First-principles data

Formula  System  Functional  r_min(Cu–N_amine) [Å]  Longest bond from Cu to a ligand amine N [Å]  Cu–OH₂ distance [Å]
[Cu(C6H18N4)(H2O)]2+ cation in aqueous media  square pyramidal, doublet, ligand bound by 4 amine N; ligand, in any protonation state: triethylenetetramine  B3LYP-D4/C-PCM with no outer waters  2.041  2.053  2.293